{"compound": "Ruddlesden-Popper Sr2ZrO4", "space_group": "I4/mmm", "method": "SevenNet-l3i5 (machine-learned potential)", "average volume per atom [Å^3/atom]": 16.0}